monoclinic HfO2 in P2_1/c, tantalum-scandium pair (Ta_Hf–Sc_Hf), ground-state structure at each charge state q by HSEsol (remark: not checked against measurements) => relaxation volume in charge state +1 with the Fermi level at the valence band maximum -4.4 Å³, relaxation volume for q = +1, EF at the CBM -2.6 Å³
loss of one H atom from adsorbed BH3 to the Ru(0001) surface, leaving BH2* and H*, at an oxygen precoverage of 11.8 atoms per nm², surface cell area 1.02 nm² by harmonic transition-state theory on r²SCAN+rVV10//rev-vdW-DF2 (remark: the same calculation in rev-vdW-DF2 missed its lab check on clean surfaces' barriers; any barrier to entering the layer is left out) => log10 γ (reaction probability per gas-phase collision with the surface, no blocking by the layer, 300 °C) 0.0
non-crystalline In–Ga–Zn oxide with [In]:[Ga]:[Zn] = 2:3:1, O atom (bonded to 2 In and 2 Ga; to 1 In and 2 Ga without the defect; 3.05 Å from the defect) at an O vacancy with one H 3.0 Å away (charge -1; as H on metal; the missing O was bonded to 2 Ga and 1 Zn; the metals nearest to the vacant site are Zn at 1.8 Å, In at 2.0 Å, In at 2.5 Å, Ga at 3.3 Å and Ga at 3.5 Å) by LAK on r²SCAN geometries (remark: such values missed their lab check; a learned potential made the glass; metals trap two of the electrons, and in HSE06 such forms are almost never as stable as charge +1; includes a lasting rearrangement of the glass) => ¹⁷O quadrupolar coupling constant C_Q -2.42 MHz
interstitial H in amorphous Ga-Zn oxide (Ga:Zn = 1:1), 162-atom sample no. 3 by HISS + transition-state theory with r²SCAN prefactors (remark: a learned potential made the glass; the activation energy is too high, to judge by measurements) => log10 D0 (cm²/s), q = +1, 100–400 °C -0.4
O_i near the amorphous SiO2/amorphous InGaZnO4 interface, model 2, 6.3 Å into the amorphous InGaZnO4 from interface 2, bonded to 1 Ga + 1 In + 1 Zn at charge +2, bonded to 1 Ga + 1 In + 1 Zn at charge -2 by DFT-r2SCAN (remark: one site in one model; the defect moves or rebonds away from this site; not converged with the cell's size; its depth differs with its charge; the same calculation in HSE06 missed its lab check) => defect effective U parameter centered on charge state -1 -0.15 eV
non-polar orthorhombic (Pbcn) HfO2 with Cr on 12.5% of the cation sites and compensating vacancies on 3.12% of the O sites, stress-free, one quasi-random Hf28Cr4O62 cell by r²SCAN+rVV10 => CN_eff(Cr) 5.2, mean bond length around Cr 1.962 Å, CN_eff(Hf) 5.7, mean bond length around Hf 2.076 Å, CN_eff(O) 2.9, mean bond length around O 2.061 Å
the reaction CHCCHCCHO* → CHCCHCCO* + H* on Rh(100) by harmonic transition-state theory on rev-vdW-DF2 (remark: this method missed its lab check on barriers) => log10 of the rate constant of the forward reaction in s⁻¹ at 200 °C 5.8, log10 of the rate constant of the forward reaction in s⁻¹ at 300 °C 7.2, log10 of the rate constant of the forward reaction in s⁻¹ at 400 °C 8.3, log10 of the reverse rate constant in s⁻¹ at 300 °C, per site at unit coverages 5.2
Ir(acac)3 adsorbed on Ir(111) precovered with 3.7 NH per nm², 1.61 nm² cell, acac: acetylacetonate by r²SCAN+rVV10//rev-vdW-DF2 (remark: the same calculation in rev-vdW-DF2 missed its lab check on clean surfaces; the layer has a lower arrangement that the search missed; the search may have missed a lower arrangement of the layer) => ΔE_ads (negative for stable adsorption) -2.10 eV, change in E_ads with respect to the pristine surface (positive = less strongly bound) 0.96 eV
antiparallel bilayer of GaSe-type AlS on GaS with its upper layer shifted 5/12 of the cell's long diagonal from AbbA AccA stacking, sites lettered from the bottom, anions in capitals, strained to a common lattice, AbbA BaaB is at 1/3 by r²SCAN+rVV10 (remark: not checked against measurements) => stacking energy relative to AbbA BaaB 7.03 meV per unit cell, vertical separation between the closest atomic planes of neighboring layers 3.298 Å, Δφ (electrostatic potential in vacuum, above minus below) 18.9 mV
splitting of surface-bound C2H5 into surface-bound CH3CH and one hydrogen adatom on the silicon/titanium-terminated (131) face of C54 TiSi2 (a-axis shortest, c-axis longest) by rev-vdW-DF2 (remark: this method missed its lab check) => activation energy from the adsorbed reactant 0.70 eV
additional Cl atom in a-Ru72B28, ensemble average over cells, no zero-point contribution by DFT-r2SCAN (remark: not checked against measurements; a most stable site has a host atom moved to another place, and a lower one may have been missed; a site's energy may be too low, if the glass itself settled; a cell of the glass isn't fully settled; a learned potential made the glass) => solution energy Es per dissolved atom at the energetically preferred site, from Cl2 gas 1.89 eV
m-ZrO2, arsenic at the oxygen position (As_O), O site, CN = 3 (Zr), d_avg = 2.09 Å, M = 1 μB (q = +6), 0 μB (q = +5), metastable at q = +6 by DD-r²SCAN (remark: it has rearranged away from the named sites; one charge is never the lowest (negative U); an unsure charge correction; such values missed their lab check) => emission FWHM at 0 K for electron capture in charge state +6 0.63 eV
HCl attack on a Zn(OH)(H2O)2-SH cluster representing ZnS with Zn–S bond rupture in aqueous medium, microsolvated by 3 additional waters, etchant at 1 mol L⁻¹ with its components already associated, alternative to the lowest-energy path found, new group first adds to the metal by r²SCAN-D4/SMD//B3LYP-D4 (remark: this method missed its lab check; the metal has fewer neighbors than in many solids, so may react far more easily than its film; the metal may hold too few waters; ωB97M-V's barriers on metals are below measured ones) => free energy of activation ΔG_act (25 °C, max. rise from reactants or any prior minimum) 67.0 kJ/mol
α-quartz SiO2 in P3221, C on Si's site next to S on O's site, charge +1, spin 1/2, about C1 symmetry, nucleus: O with 2 Si at 1.61 Å, 3.17 Å from the atom with the most spin by PBEsol on HSE06 geometries => isotropic part of the ¹⁷O hyperfine tensor -8.02 MHz, ¹⁷O dipolar hyperfine coupling T (A∥ = a_iso + 2T) -3.04 MHz, quadrupolar coupling constant χ of oxygen-17 -5.02 MHz, Voronoi spin population of the atom 0.024 electrons
4H polytype of SiC (P6₃mc) with titanium substituted for 6.25% of its silicon atoms (3.0×10²¹ dopants per cm³), periodic neutral impurity centers of 3m symmetry, pseudo-cubic site with a first shell of 4 C, pristine r2SCAN lattice vectors, non-SOC calculation by HSE06 on r²SCAN geometries (remark: not checked against measurements) => theoretical Eg (undoped host) 3.137 eV
In_6 cluster on a 1T-SnS2 monolayer, unreacted with the surface by DFT-PBEsol (remark: the same calculation in r2SCAN+rVV10 missed its lab check; a larger cell may hold a lower, longer shape; rests on an intact structure that is metastable against reacting with the surface) => relative energy of the upright or heaped isomer with respect to the flat-lying isomer 0.47 eV